Compound  Space group  Method  Result
RbAgAl2I8  P-3  r2SCAN+rVV10  occupied I 5p band center relative to the valence band maximum -1.72 eV
PbCd4Te5  Imm2  r2SCAN+rVV10  occupied Te 5s band center relative to the valence band maximum -10.88 eV; occupation n_5p per Te atom 4.9; occupied Te 5p band center relative to the valence band maximum -2.14 eV
Cs₃Sr₂SnBr₉  #164  r2SCAN+rVV10  occupied Br 4p band center relative to the valence band maximum -1.99 eV
RbNa₂Ge₂Br₇  #44  r2SCAN+rVV10  occupied Br 4p band center relative to the valence band maximum -2.75 eV
K2PuSnS4  P2/m  r2SCAN+rVV10  occupied Sn 5s band center relative to the valence band maximum -5.12 eV; occupation n_5p per Sn atom 1.6; occupation n_3p per S atom 4.7; occupied S 3p band center relative to the valence band maximum -2.67 eV
K2Pa2S5  Cmce  r2SCAN+rVV10  occupied S 3p band center relative to the valence band maximum -3.74 eV
HgTl₂Te  #166  r2SCAN+rVV10  occupied Te 5s band center relative to the valence band maximum -10.88 eV; occupation n_5p per Te atom 4.3; occupied Te 5p band center relative to the valence band maximum -2.18 eV
PdSb₂S₄  #14  r2SCAN+rVV10  occupied S 3p band center relative to the valence band maximum -3.43 eV
orthorhombic CsPbBr₃  -  r2SCAN+rVV10  occupied Br 4p band center relative to the valence band maximum -2.17 eV
Na3Tl3CoBr8  R-3m  r2SCAN+U+rVV10  occupied Br 4p band center relative to the valence band maximum -1.90 eV
RbInS2  C2/c  r2SCAN+rVV10  occupied S 3p band center relative to the valence band maximum -1.29 eV
KLiPaS3  Cmcm  r2SCAN  occupied S 3p band center relative to the valence band maximum -3.41 eV
LiTlMnCl₆  #149  r2SCAN+U+rVV10  occupied Cl 3p band center relative to the valence band maximum -2.03 eV
BaSb₂Se₄  #63  r2SCAN+rVV10  occupied Se 4p band center relative to the valence band maximum -2.57 eV
Rb₂Li₂NpSe₄  #12  r2SCAN+rVV10  occupied Se 4p band center relative to the valence band maximum -1.46 eV
BaGa2Se4  I422  r2SCAN+rVV10  occupied Se 4p band center relative to the valence band maximum -1.69 eV
MgCdGeCl6  P42nm  r2SCAN+rVV10  occupied Cl 3p band center relative to the valence band maximum -2.46 eV
GaSeBr  #31  r2SCAN+rVV10  occupied Br 4p band center relative to the valence band maximum -1.54 eV
NaCdAcBr6  P-31c  r2SCAN+rVV10  occupied Br 4p band center relative to the valence band maximum -1.09 eV
chalcopyrite-ordered Ga₂SbAs  -  r2SCAN+rVV10  occupied Sb 5p band center relative to the valence band maximum -2.86 eV; occupation n_4s per As atom 1.4; occupied As 4s band center relative to the valence band maximum -11.30 eV; occupation n_4p per As atom 3.6; occupied As 4p band center relative to the valence band maximum -3.39 eV
AgBiBr₄  #10  r2SCAN+rVV10  occupied Br 4p band center relative to the valence band maximum -2.61 eV
Tl2ZnGeSe4  I-42m  r2SCAN+rVV10  occupied Ge 4s band center relative to the valence band maximum -9.62 eV; occupation n_4p per Ge atom 2.3; occupation n_4p per Se atom 4.6; occupied Se 4p band center relative to the valence band maximum -2.40 eV
Ga₂Te₂IBr  #8  r2SCAN+rVV10  occupied Te 5p band center relative to the valence band maximum -2.15 eV; occupation n_5p per I atom 5.2; occupied I 5p band center relative to the valence band maximum -1.68 eV; occupation n_4p per Br atom 5.3; occupied Br 4p band center relative to the valence band maximum -2.29 eV
Cs2SnS3  C2/m  r2SCAN+rVV10  occupied S 3p band center relative to the valence band maximum -1.12 eV
TlAgInBr₅  #15  r2SCAN+rVV10  occupied In 5s band center relative to the valence band maximum -6.96 eV; occupation n_5p per In atom 1.4; occupation n_4p per Br atom 5.4; occupied Br 4p band center relative to the valence band maximum -2.56 eV
Li₃UTe₄  #13  r2SCAN+rVV10  occupied Te 5p band center relative to the valence band maximum -1.78 eV
Cs₂Ag₂USe₄  #12  r2SCAN+rVV10  occupied U 5f band center relative to the valence band maximum -0.79 eV; occupation n_4p per Se atom 4.8; occupied Se 4p band center relative to the valence band maximum -2.65 eV
Tl₂IBr₃  #72  r2SCAN+rVV10  occupied Br 4p band center relative to the valence band maximum -1.80 eV
BaScHS₂  #123  r2SCAN  occupied S 3p band center relative to the valence band maximum -1.88 eV
KYNb₆Br₁₈  #146  r2SCAN+rVV10  occupied Br 4p band center relative to the valence band maximum -3.62 eV
Ce3MnGaS7  P63  r2SCAN  occupied Ga 4s band center relative to the valence band maximum -8.63 eV; occupation n_4p per Ga atom 1.6; occupation n_3p per S atom 4.7; occupied S 3p band center relative to the valence band maximum -3.23 eV
CsBiSnTe₃  #11  r2SCAN+rVV10  occupied Sn 5s band center relative to the valence band maximum -6.45 eV; occupation n_5p per Sn atom 2.2; occupation n_5s per Te atom 1.8; occupied Te 5s band center relative to the valence band maximum -10.70 eV; occupation n_5p per Te atom 4.5; occupied Te 5p band center relative to the valence band maximum -2.06 eV